{"formula": "BaPdSb3", "sg": "Cmcm", "xc": "r2SCAN+rVV10", "closest Pd–Sb contact distance [angstrom]": 2.70, "closest Ba–Sb contact distance [angstrom]": 3.64}